Calculated properties

Formula & Symmetry & System & Method & Remark & Result \\
\hline
ordered ZnS0.6Se0.4(11-20) surface & #160 & d_slab = 7.9 Å & PET-MAD-S 1.6 (machine-learned potential) & - & surface energy σ 0.45 J m⁻² \\
Zr2Si & I4/mcm & Ta substituting for Zr, 25% Ta & DFT-PBEsol & - & a-axis lattice constant 6.431 Å; cell length c 5.211 Å; mean dopant–neighbour distance over the 15 closest atoms 3.129 Å; atomic volume change ΔΩ/Ω_0 -4.889 % \\
BiTeI (bismuth telluroiodide) & #156 & 2D sheet, 1-layer-thick film & r²SCAN+D3(BJ) & - & mean nearest-neighbour (NN) spacing 3.118 Å; vertical height h between the lowest and highest atoms 3.784 Å; a-axis lattice constant 4.365 Å \\
high-temperature lanthanum borate(010) surface & - & d_slab = 7.7 Å & PBE0@PBE & doubtful & calculated lowest direct bandgap 6.861 eV \\
BiCuSeO & #129 & Co dopant on a Cu site (CoCu), 1-in-8 replacement & DFT-r2SCAN & doubtful: the moment doesn't fit the electron count, so bands are partly filled on this k-mesh & total spin magnetic moment of the cell 2.222 Bohr magnetons; highest spin moment of any atom 1.967 Bohr magnetons \\
germanane (germanium monohydride) & #164 & 2D sheet, N = 2 layers & r²SCAN+rVV10 & - & cleavage energy 0.18 J m⁻² \\
Mg2SnS3(010) surface & #71 & d_slab = 13.7 Å & DFT-HSE06 & - & EA 3.01 eV \\
NaLiSr6Ir2O12 & #155 & - & SCAN & - & DOS within ~0.4 eV of E_F 0.584 states/eV per atom; highest spin moment of any atom 0.000 Bohr magnetons \\